anisotropic Eliashberg theory in r2SCAN run on La2Pt4Al3 in Cmce, No. 64 finished: Tc within anisotropic Migdal-Eliashberg theory at the r2SCAN level = 2.1 K